Computed values

Hf$_{2}$CN (No. 164), Vac$_{\mathrm{N}}^{0}$ defect, cell size N$_{atoms}$ = 36 by DFT (r2SCAN) → density of states within about 0.4 eV of the Fermi energy 0.280 states/eV per atom
Fe2Co (Fmmm), (100) surface, 7.0 Å film by MEAM (force field) → E$_{surf}$ 2.39 J/m2
HfSi$_{2}$N$_{4}$ (No. 11) by HSE06@PBE → calculated electronic band gap 3.50 eV
TaWO$_{4}$(010) (No. 65), film 3.6 angstroms in thickness by DFT (PBE) → density of states within about 0.2 eV of the Fermi energy 0.469 states/eV per atom
CuPt-ordered GaP$_{0.5}$As$_{0.5}$(11$\bar{2}$0) (No. 160), film 5.9 angstroms in thickness by WC → E$_{surf}$ 0.80 J/m2
delta′-Ti$_{2}$N (No. 141) by DFT (PBE) → density of states within about 0.4 eV of the Fermi energy 0.500 states/eV per atom
K2PtC2 (P-3m1), neutral Pt vacancy, 30-atom cell, from the pure elements by DFT (PBE) (remark: doubtful: it includes the strain energy of another functional's geometry) → defect formation energy 2.01 eV
Si$_{2}$CGe (No. 156), Sb$_{\mathrm{Ge}}$ defect, 1 in every 9 substituted by DFT (PBE) → density of states within about 0.4 eV of the Fermi energy 0.252 states/eV per atom